Calculated properties

crystal & case & functional & remark & result \\
\hline
V_O near the a-HfO$_{2}$/a-SiO$_{2}$ interface & depth in a-SiO$_{2}$ = 0.8 Å, relative to interface 1 & r²SCAN & one site in one model; one charge is only metastable; the same calculation in HSE06 missed its lab check & (0/-1) charge transition level above the VBM of amorphous HfO$_{2}$ 5.97 eV \\
interstitial O atom in the vicinity of the a-HfO$_{2}$/a-Al$_{2}$O$_{3}$ interface & in amorphous Al$_{2}$O$_{3}$, 1.7 Å away from interface 1, relaxed coordination 2 × Al + 1 × Hf in charge state +2 and 3 × Al in charge state -2 & TASK & one site in one model; includes a wider rearrangement of the stack; its depth differs with its charge; the same calculation in HSE06 missed its lab check & (0/-2) charge transition level above the VBM of amorphous HfO$_{2}$ 1.13 eV \\